Within the study of a defect (r2SCAN, against HSE06's band edges), a lithium interstitial (Li_i) in N2 O3 Zr3 (No. 63) is found to have a formation energy of the defect with the Fermi level at mid-gap, under growth conditions that favour it of -0.07 eV and an interstitial E_f at EF = Eg/2 (elemental chemical potential) of -1.51 eV.
Within the study of a defect (r2SCAN, against HSE06's band edges), a chlorine interstitial (Cl_i) in TaON (tantalum oxide nitride) (No. 12) is found to have a formation energy of the defect with the Fermi level at mid-gap, under growth conditions that favour it of 2.27 eV and a Cl_i formation energy (EF at midgap, elemental Cl reference) of 0.67 eV.
Within the study of a defect (r2SCAN, against HSE06's band edges), a neon interstitial (Ne_i) in Ag1 Ge1 P3 Si1 (No. 8) is found to have a formation energy of the defect with the Fermi level at mid-gap, under growth conditions that favour it of 2.05 eV and an interstitial E_f at EF = Eg/2 (elemental chemical potential) of 2.05 eV.
Within the study of a defect (r2SCAN+rVV10, against HSE06's band edges, with one trapped carrier's self-interaction removed), Na on Mg's site in Mg2CdZn2Te5 (I-4m2) is found to have a formation energy of the defect with the Fermi level at mid-gap, under growth conditions that favour it of 0.38 eV and a formation energy of the defect on its preferred site (Fermi level at midgap, most favourable chemical potentials) of 0.38 eV.
Within the study of a defect (r2SCAN, against HSE06's band edges, with one trapped carrier's self-interaction removed), a zirconium atom occupying a tantalum lattice site (Zr_Ta) in LiNbO3-type lithium metatantalate is found to have a formation energy of the defect with the Fermi level at mid-gap, under growth conditions that favour it of 0.35 eV.
A calcium atom occupying a gallium lattice site (Ca_Ga) in Al1 Ga1 Sb2 (No. 160) was studied in the study of a defect (r2SCAN, against HSE06's band edges), where its formation energy of the defect with the Fermi level at mid-gap, under growth conditions that favour it equals 1.84 eV and its formation energy of the defect on its preferred site (Fermi level at midgap, most favourable chemical potentials) equals 1.84 eV.
Within the study of a defect (r2SCAN+rVV10, against HSE06's band edges), a lithium interstitial (Li_i) in Hg1 Mg1 Te2 (No. 160) is found to have a formation energy of the defect with the Fermi level at mid-gap, under growth conditions that favour it of 0.21 eV and an interstitial E_f at EF = Eg/2 (elemental chemical potential) of -1.40 eV.
Interstitial H in Ag2S (Cmcm) was studied in the study of a defect (r2SCAN, against HSE06's band edges), where its formation energy of the defect with the Fermi level at mid-gap, under growth conditions that favour it equals 1.47 eV.